Crystal & Case & Functional & Remark & Coverage-induced shift of the proposed path's energy maximum (vs. clean surface, gas-phase reference) [eV] \\
\hline
reaction Cu(Me-amd)* → Cu(CH3NC(CH3)NCH2)* + H* on Al-terminated θ-CuAl2(001) precovered with 15.7 Al per nm² & 1.46 nm² cell, Me-amd: N,N'-dimethylacetamidinate & optB88-vdW//rev-vdW-DF2 & the same calculation in rev-vdW-DF2 missed its lab check on clean surfaces' barriers; the surface itself rearranges; the clean surface was searched harder than the layer; no saddle was found on the path; the clean surface's value is doubtful & 0.51 \\
cleavage of AlCl3* into AlCl2* + Cl* on an Al3Ta(110) slab terminated by Al and pre-covered by 8.6 CH3 per nm² & 1.4 nm² cell & rev-vdW-DF2 & this method missed its lab check on clean surfaces' barriers; the layer has a lower arrangement that the search missed; no saddle was found on the path; it binds differently on the clean surface & 2.70 \\
F loss from MoF6* to give MoF5* and F* on the Si-terminated (112) facet of tetragonal-phase MoSi2 already covered by 14.5 F adatoms per nm² & 1.24 nm² cell & r2SCAN+rVV10//rev-vdW-DF2 & the same calculation in rev-vdW-DF2 missed its lab check on clean surfaces' barriers; the layer has a lower arrangement that the search missed; the surface itself rearranges; counts from the reactant's rearranged layer; the top may be too high, as its layer is in a higher form than the reactant's; may include a further rebuilding of the surface; no saddle was found on the path; it binds differently on the clean surface; the clean surface's value is doubtful; the top lies below the separated reactants or products & 1.58 \\